Compound; Symmetry; Case; Theory; Remark; Result
Ta-substituted anatase TiO2 with 4 of the Ti atoms replaced and 1 removed in every 12 formula units; -; most stable configuration found, fully relaxed cell, P1 symmetry, ideal anatase axes with a ≤ b; GGA-PBEsol; the same calculation in r2SCAN+rVV10 missed its lab check; "frequency of the a-polarised soft phonon 223 cm⁻¹; b-axis soft-mode frequency 184 cm⁻¹; soft-mode frequency ωs in the c direction 296 cm⁻¹; a-axis soft-mode contribution normalized to the a-axis ionic dielectric constant 0.15; fraction of the b-axis ionic permittivity due to the soft mode 0.24; soft-mode dielectric strength normalised to the sum over all polar phonons (E ∥ c) 0.20"
hydroxylated m-ZrO2(-111) (4.5 bridging OH nm⁻²) after exchange of 4.5 OH nm⁻² for F; -; reaction OH(surface) + 1/2 F2(g) → F(surface) + 1/2 O2(g) + 1/2 H2(g), 1.33 nm^2 surface supercell; HSE06//r²SCAN+rVV10; not checked against measurements; cumulative average reaction energy up to this coverage, starting from zero -0.79 eV
Si2ON2; Cmc21; interstitial Cr; r²SCAN with HSE06 band edges; "a lower state may be missing; an unsure finite-size correction"; "zero-phonon line energy E_ZPL for capture of an electron by the defect with charge +2 4.46 eV; lattice relaxation energy for electron capture by the +2 charge state 1.47 eV; average phonon energy ⟨ħω⟩ for electron trapping at a defect of charge +2 61 meV; lower bound on the HR factor for electron capture at charge +2 24.2; classical CC-diagram barrier to nonradiative electron trapping by a defect of charge +2 1.52 eV; spectral width of the emission at room temperature (e⁻ capture, initial q = +2) 0.77 eV"
low-density a-InGaZnO4 (5.24 g/cm³) with interstitial H; -; -; DD-PBE0; "a learned potential made the glass; not checked against measurements; in r2SCAN it would probably ionise first at some sites"; standard deviation over sites of the lowest single-hop migration barrier for H moving between metal atoms, charge state -1 0.29 eV
the gas-phase dissociation Ni(C2H4)(CO) → Ni(CO) + C2H4; -; -; ωB97M-V//ωB97X-D3(BJ); not checked against measurements; D_0 1.57 eV
the transition state of the gas-phase reaction MoO2Br2 + cyclo[OSiH2OSiH2OSiH2OSiH2] → MoO2(OSiH2OSiH2OSiH2OSiH2Br)Br; -; "singlet path; second reactant: a molecular model of a siloxane ring of four Si; surface modeled: silica"; ωB97X-D3(BJ); -; "r_Si–Br (forming bond) 2.43 Å; Mayer bond order between the bond-forming Si and Br atoms 0.69"
free-standing 2H-WS2 monolayer with Bi at the W site; -; -; r²SCAN+rVV10; not checked against measurements; formation energy when neutral (from solid Bi and bcc W) 6.46 eV
zincblende Ge0.5Si0.5; F-43m; iron-on-germanium substitution (Fe(Ge)), ordered structure, charge state -1, 1 unpaired electron; r²SCAN; rough, as its electronic state depends on the k-points; "Fe–Si distance to the 3 nearest Si neighbors 2.24 Å; harmonic iron–silicon stretch constant for the 3 closest silicon atoms 8.2 eV/Å²; separation between iron and its 4th closest neighboring silicon atom 2.27 Å; Fe–Si stretching force constant for the 4th nearest Si atom 8.3 eV/Å²"
adsorbed SiHCl on the Si-terminated (011) facet of IrSi (axes chosen so that b < a < c); -; -; rev-vdW-DF2; -; "minimum adsorbate–surface Si–Ir distance 2.35 Å; d(Si–H) in the adsorbate 1.50 Å; d(Si–Cl) in the adsorbate 2.09 Å"
gas-phase dissociative ionization e⁻ + NHtBu → NtBu⁺ (rearranged) + H + 2 e⁻; -; parent molecule: tert-butylaminyl radical; r²SCAN-D4//ωB97X-D3(BJ); not checked against measurements; thermodynamic threshold energy at 0 K 9.48 eV
gas-phase dissociative electron attachment e⁻ + n-C3F7 → C2F4 + CF3⁻; -; parent molecule: heptafluoropropyl radical; B2GP-PLYP-D3(BJ)//ωB97X-D3(BJ); not checked against measurements; thermodynamic threshold energy at 0 K 0.08 eV
diamond cubic Si; Fd-3m; Sn on Si's site next to interstitial N, charge 0, spin 1/2, about Cs symmetry, nucleus: Sn with 4 Si at 2.55 to 2.64 Å, part of the defect, 3.22 Å from the atom with the most spin; DD-PBE0 on HSE06 geometries; "sensitive to the k-mesh; the isotropic part lacks core polarization"; "isotropic ¹¹⁹Sn hyperfine coupling constant A_iso -598 MHz; anisotropic part (A∥ − a)/2 of the ¹¹⁹Sn hyperfine interaction 20.4 MHz"